According to r2SCAN+rVV10, the reaction O-Sb(OEt)2* + H2S → O-Sb(OEt)(SH)* + EtOH (co-reactant's ligand exchange; following O-H* + Sb(OEt)3 → O-Sb(OEt)2* + EtOH; the grafted Sb is bonded to one O of the surface) on α-cristobalite SiO2(101) with 4.9 single Si-OH groups per nm² (1.63 nm² supercell) has a zero-point correction to the activation barrier (from the adsorbed state) of -0.01 eV, a zero-point correction to the transition-state energy (relative to the separated reactants) of 0.05 eV, a zero-point correction to the adsorption energy before reaction of 0.06 eV and a zero-point correction to the reaction energy (from the separated reactants to the separated products) of 0.09 eV. According to r2SCAN+rVV10, the etch step (*C)3CH + NF2(g) → (*C)3C• + NHF2(g) (NF2• taking H) on diamond(111), with one H on each top C atom (0.88 nm² cell) (remark: a state is metallic, and so sensitive to the k-mesh) has a zero-point correction to the activation barrier (from the adsorbed state) of -0.14 eV and a zero-point correction to the adsorption energy before reaction of 0.02 eV. According to r2SCAN+rVV10, the reaction In(CH3)3(g) + H* → In(CH3)2* + CH4(g) (exchange with a surface group; the molecule's C atom bonds to the surface group's H atom, and the rest of the molecule stays on the surface) at a surface In atom on H-terminated InN(0001) (H coverage of 3/4 monolayer, surface supercell of 1.30 nm²) (remark: a carrier lies partly on the slab's underside; other bonds change too) has a zero-point correction to the activation barrier (from the start of the path) of -0.08 eV and a zero-point correction to the transition-state energy (relative to the separated reactants) of 0.00 eV. According to r2SCAN+rVV10, the reaction C(CH3)3* → H* + CH2C(CH3)2(g) (β-hydride elimination; the group's β H atom goes to the As atom that bore the alkyl) at two atoms of one trimer (As-C(CH3)3 and bare As) on otherwise clean GaAs(111)B-2×2 (1.66 nm² cell) (remark: other bonds change too) has a zero-point correction to the activation barrier (from the start of the path) of -0.22 eV. According to r2SCAN+rVV10, the reaction SiF4(g) → SiF3* + F* (dissociative adsorption; the two halves go to the two atoms of one dimer) at whichever two nearby dimer atoms give the lowest path (bare Ge and bare Ge) on clean Ge(001)-2x1 (2.56 nm² supercell) has a zero-point correction to the activation barrier (from the adsorbed state) of -0.02 eV, a zero-point correction to the transition-state energy (relative to the separated reactants) of -0.01 eV, a zero-point correction to the adsorption energy before reaction of 0.01 eV and a zero-point correction to the reaction energy (from the separated reactants to the product) of 0.00 eV. According to r2SCAN+rVV10, the etch step *RuCl2 + *Cl → RuCl3(g) (the Ru is an adatom, and takes Cl from the terrace) on RuAl(110) with 4.0 Cl per square nanometre adsorbed on its terrace (1.00 nm² supercell) (remark: its electronic state is in doubt; r2SCAN+rVV10's magnetism here may be an artefact) has a zero-point correction to the activation barrier of -0.02 eV. At the r2SCAN+rVV10 level, the reaction N-Ta(NMe2)4* + H → N-Ta(NMe2)3(NMeCH2)* + H2 (hydrogen abstraction by a radical; following N-H* + Ta(NMe2)5 → N-Ta(NMe2)4* + HNMe2; the grafted Ta is bonded to one N of the surface) on θ-TaN(0001) with 1 ML NH on the bulk-continuation N sites (0.89 nm² supercell) shows a zero-point correction to the activation barrier (from the adsorbed state) of -0.06 eV. According to r2SCAN+rVV10, the etch step *AlF2 + *O + HF(g) + HF(g) → *AlF2-F + *O-H + HF(g) (HF splitting its H-F bond over AlF2 and O, with a second HF as the proton's relay) on fluorinated α-Al2O3(0001) (5.1 nm⁻² terminal F, 5.1 nm⁻² bridging F) (cell area 1.37 nm²) (remark: the molecule first splits at other atoms; the saddle covers only a later part of the step) has a zero-point correction to the activation barrier (from the adsorbed state) of 0.02 eV and a zero-point correction to the transition-state energy (relative to the separated reactants) of 0.17 eV. According to r2SCAN+rVV10, the reaction SiH3* → SiH2* + H* (further dissociation; following SiH4 → SiH3* + H*; the grafted Si is bonded to three Ta of the surface) on clean Ta(110) (1.23 nm² supercell) has a zero-point correction to the activation barrier of -0.05 eV and a zero-point correction to the reaction energy of -0.02 eV. According to r2SCAN+rVV10, the etch step CHF3(g) → CHF2 (on 1 P) + F (on 1 In) (CHF3 breaking its C-F bond) on clean InP(110) (1.47 nm² supercell) has a zero-point correction to the activation barrier (from the adsorbed state) of -0.05 eV, a zero-point correction to the transition-state energy (relative to the separated reactants) of -0.04 eV, a zero-point correction to the adsorption energy before reaction of 0.01 eV and a zero-point correction to the reaction energy (from the separated reactants to the product) of -0.02 eV. At the r2SCAN+rVV10 level, the etch step (*Si)(*SiH)Si(OH)2 + HF(g) → (*SiH)SiF(OH)2 + *SiH (HF breaking the Si-Si back bond; once the site has reacted with 1 H2O) on Si(110), with one H on each top Si atom (1.25 nm² cell) shows a zero-point correction to the activation barrier (from the adsorbed state) of -0.10 eV, a zero-point correction to the transition-state energy (relative to the separated reactants) of -0.01 eV, a zero-point correction to the adsorption energy before reaction of 0.09 eV and a zero-point correction to the reaction energy (from the separated reactants to the product) of 0.02 eV. According to r2SCAN+rVV10, the etch step SOCl2(g) → Cl (on 4 Sr) + SOCl (on 1 O and 3 Sr), with the surface's Ti-O, Sr-O, Sr-O and Sr-O parted (SOCl2 breaking its S-Cl bond) on tetragonal SrTiO3(001) exposing a bare SrO surface plane (1.21 nm² supercell) (remark: the path starts from an adduct; the saddle covers only a later part of the step; the saddle may be that of another motion) has a zero-point correction to the activation barrier (from the start of the path) of 0.00 eV. At the r2SCAN+rVV10 level, the reaction O-H* + O-SiH(NMe2)2* → (O)2SiH(NMe2)* + HNMe2 (later ligand exchange; following O-H* + SiH(NMe2)3 → O-SiH(NMe2)2* + HNMe2; the grafted Si is bonded to one O of the surface) on hydroxylated monoclinic HfO2(001), with 7.6 bridging OH per nm² (cell area 1.06 nm²) shows a zero-point correction to the activation barrier of 0.00 eV and a zero-point correction to the reaction energy (to the separated products) of -0.03 eV. At the r2SCAN+rVV10 level, the reaction H2S(g) → SH* + H* (dissociative adsorption; SH goes to the In atom and H to the As atom) at two bonded surface atoms (bare In and bare As) on clean InAs(110) (1.57 nm² cell) shows a zero-point correction to the activation barrier (from the adsorbed state) of -0.09 eV, a zero-point correction to the transition-state energy (relative to the separated reactants) of -0.03 eV, a zero-point correction to the adsorption energy before reaction of 0.06 eV and a zero-point correction to the reaction energy (from the separated reactants to the product) of 0.03 eV. According to r2SCAN+rVV10, the reaction N-H* + LaCp3 → N-La(C5H5)2* + CpH (first ligand exchange) on NH2/NH-terminated β-Si3N4(0001) (6.0 and 6.0 nm⁻², respectively) (cell area 1.50 nm²) has a zero-point correction to the activation barrier (from the adsorbed state) of -0.17 eV, a zero-point correction to the transition-state energy (relative to the separated reactants) of -0.14 eV, a zero-point correction to the adsorption energy before reaction of 0.03 eV and a zero-point correction to the reaction energy (from the separated reactants to the separated products) of -0.06 eV. According to r2SCAN+rVV10, the ligand transfer F* + AlCl(CH3)2 → CH3* + AlFCl(CH3), which hands CH3 to a top Mg atom (originally bonded to 5 F) on MgF2(110) (1.58 nm² cell) (remark: the saddle may be that of another motion) has a zero-point correction to the activation barrier (from the adsorbed state) of -0.05 eV and a zero-point correction to the transition-state energy (relative to the separated reactants) of 0.01 eV. According to r2SCAN+rVV10, the reaction S-H* + InMe3 → S-InMe2* + CH4 (first ligand exchange) on sphalerite-type ZnS(110) carrying one H2S per surface Zn atom, one in three dissociated to SH and H (1.22 nm² supercell) has a zero-point correction to the activation barrier (from the adsorbed state) of -0.07 eV, a zero-point correction to the transition-state energy (relative to the separated reactants) of -0.05 eV, a zero-point correction to the adsorption energy before reaction of 0.02 eV and a zero-point correction to the reaction energy (from the separated reactants to the separated products) of 0.05 eV. According to r2SCAN+rVV10, the etch step NF3(g) → 3 F (each on 1 Ga) + N (on 1 N), which frees N2, with the surface's Ga-N formed, and Ga-N and Ga-N parted (NF3 breaking its N-F bond) on clean GaN(10-10) surface (cell area 0.99 nm²) has a zero-point correction to the activation barrier (from the adsorbed state) of -0.06 eV, a zero-point correction to the transition-state energy (relative to the separated reactants) of -0.02 eV, a zero-point correction to the adsorption energy before reaction of 0.04 eV and a zero-point correction to the reaction energy (from the separated reactants to the product) of 0.01 eV. At the r2SCAN+rVV10 level, the ligand transfer F* + SiCl4 → Cl* + SiFCl3, which hands Cl to a top Ga atom (originally bonded to 5 F) on a-GaF3 (1.39 nm² supercell) (remark: one site of one small amorphous model) shows a zero-point correction to the activation barrier (from the adsorbed state) of 0.00 eV, a zero-point correction to the transition-state energy (relative to the separated reactants) of 0.01 eV, a zero-point correction to the adsorption energy before reaction of 0.01 eV and a zero-point correction to the reaction energy (from the separated reactants to the separated products) of 0.01 eV. At the r2SCAN+rVV10 level, the ligand transfer F* + Ga(NMe2)3 → NMe2* + GaF(NMe2)2, which hands NMe2 to a top Zr atom (originally bonded to 6 F) on (100) face of β-ZrF4 (1.54 nm² supercell) shows a zero-point correction to the activation barrier (from the adsorbed state) of -0.02 eV, a zero-point correction to the transition-state energy (relative to the separated reactants) of 0.04 eV, a zero-point correction to the adsorption energy before reaction of 0.06 eV and a zero-point correction to the reaction energy (from the separated reactants to the separated products) of 0.01 eV. According to r2SCAN+rVV10, the reaction OH* + AcOH → OAc* + H2O (surface group's replacement) on hydroxylated (001) surface of anatase TiO2, bearing 4.7 terminal OH groups per square nanometre (1.28 nm² supercell) (remark: the saddle covers only a later part of the step) has a zero-point correction to the activation barrier (from the adsorbed state) of -0.02 eV and a zero-point correction to the transition-state energy (relative to the separated reactants) of 0.02 eV. According to r2SCAN+rVV10, the reaction F* + H* → HF(g) (recombinative desorption) at neighbouring atoms of two dimers in one row (Si-F and Ge-H) on otherwise adsorbate-free Si(001)-(2×1) (cell area 2.36 nm²) (remark: the reference surface relaxed to a lower form) has a zero-point correction to the activation barrier of -0.09 eV and a zero-point correction to the reaction energy (to the separated products) of -0.04 eV.